Simulation summary

Within LAK on r²SCAN geometries, an O atom (bonded to 1 In, 1 Ga and 1 Zn; 3.57 Å from the defect) at an O vacancy (charge 0; the missing O was bonded to 1 In and 2 Zn; nearest metals In at 1.7 Å, Zn at 1.7 Å, Zn at 2.9 Å, Ga at 3.1 Å and Ga at 3.3 Å) in amorphous InGaZnO4 of low density (5.24 g/cm³) (remark: such values missed their lab check; a learned potential made the glass) is found to have a quadrupole coupling C_Q of ¹⁷O of 2.96 MHz.